We ran PBE+rVV10L on WTiO4 (Cmmm, #65) and found that its density of states within about 0.2 eV of the Fermi energy is 0.603 states/eV per atom.
We ran PBEsol on Zr4TaC5 (I4/mmm, #139) (-1.6% uniaxial strain along [100]) and found that its density of states within about 0.2 eV of the Fermi energy is 0.205 states/eV per atom, its ΔE vs. the undeformed cell is 4.382 meV/atom and its σ (uniaxial, tension positive) is -7.016 GPa.